Calculated properties

K2NbBiO6 (Fm-3m) was studied in mBJ, where its CBM effective mass equals 0.25 m_e.